Compound	Space group	System	Theory	Average DOS within approximately ±0.4 eV of the Fermi level [states/eV per atom]	Spin polarization around the Fermi energy [%]	Largest local magnetic moment (spin contribution) [μ_B]
CoAg6Cu5	Immm	on the lattice of CoPt6Cu5	r²SCAN	0.286	-10.90	1.958